DFT results

formula; space group; system; functional; RPBE-calculated adsorption energy E_ads for CH [eV]
MgNi₂Si₂; Cmcm; (001)-oriented surface, slab: large; RPBE; 2.54